Calculated properties

1. AgIn [Amm2]: hybrid DFT (HSE06) (remark: doubtful) DOS near EF (about ±0.2 eV) 0.264 states/eV per atom
2. ZrV4W [F-43m]: PET-OMat-S (machine-learned potential) speed of sound (longitudinal, polycrystalline) 4.816 km s⁻¹, shear sound speed (polycrystalline) 1.805 km s⁻¹, θD from the mean sound velocity 245.3 K
3. YAlF₆ [No. 225]: DFT (r2SCAN) (remark: doubtful) hole effective mass mh* harmonically averaged over directions 3.826 m_0
4. ordered InSb₀.₂₅P₀.₇₅ [No. 221]: LAK average volume per atom 23.8 Å³ per atom
5. ordered AlP₀.₅As₀.₅ [No. 160]: r²SCAN+D3(BJ) (remark: doubtful: it includes the strain energy of another functional's geometry) ΔEf -0.66 eV/atom
6. LiCa₄Al₃N₆ [No. 229]: DFT-PBEsol theoretical bandgap 0.00 eV
7. InGa₂N₂As [No. 156]: DFT (r2SCAN) (remark: without LO-TO splitting) highest phonon wavenumber at q = 0 (without LO–TO splitting) 639 cm⁻¹
8. ScAg2Zn3 [P6/mmm]: vdW-DF-C09 average volume per atom 16.6 Å³ per atom
9. elemental silicon (Si): hybrid DFT (HSE06) theoretical bandgap 1.14 eV [lab value: band gap = 1.12 eV (cubic, 298 K)]
10. MgCdSSe [No. 160], (0001) biaxial strain, ε = -1.5%: DFT-PBEsol average volume per atom 24.9 Å³ per atom
11. MgY₃N [No. 221]: DFT (LDA) average volume per atom 21.8 Å³ per atom
12. RaPdO₃ [No. 186]: r²SCAN+D3(BJ) electron effective mass m* 1.17 m_0
13. SrPb5Se6 [C2/m], at 1.5 GPa: hybrid DFT (HSE06) average volume per atom 28.9 Å³ per atom
14. TaPt2S2Se4 [P3m1]: hybrid DFT (HSE06) DOS near EF (about ±0.2 eV) 0.211 states/eV per atom
15. ordered Ni₄Sn₀.₅Ge₀.₅ [No. 12]: rVV10 (remark: doubtful) DOS near EF (about ±0.2 eV) 1.064 states/eV per atom
16. Sc2HfN [Immm], +2.4% biaxial strain in the (001) plane, other dimensions held: hybrid DFT (HSE06) theoretical bandgap 0.00 eV
17. In₂Al₅P₃As₄ [No. 160], uniaxially strained by -1.5% along [0001]: DFT (r2SCAN) (remark: without LO-TO splitting) highest phonon wavenumber at q = 0 (without LO–TO splitting) 464 cm⁻¹
18. Zn2PSe4 [I-42m]: SevenNet-l3i5 (machine-learned potential) softest optical mode frequency at q = 0 (negative if unstable) 39.06 cm⁻¹
19. Ga2AlIn2As5 [R3m]: hybrid DFT (HSE06) average volume per atom 25.1 Å³ per atom
20. RbK₂ReO₄ [No. 82], (001) biaxial strain, ε∥ = +1.6%, ε⊥ = 0: SevenNet-0 (machine-learned potential) strain energy 3.014 meV atom⁻¹, average in-plane stress (σxx + σyy)/2 (tensile > 0) 1.306 GPa
21. MgNbVO2F8 [Cm]: LDA+U average volume per atom 13.4 Å³ per atom
22. Au4AgIn [C2/m]: DFT (LDA) ΔEf -0.12 eV/atom
23. Ge2Sn4SiC [Amm2], -0.8% uniaxial strain along [100]: hybrid DFT (HSE06) average volume per atom 24.8 Å³ per atom
24. LiAg₂La₃O₆ [No. 12]: AM05 (remark: doubtful: it includes the strain energy of another functional's geometry) ΔEf -2.46 eV/atom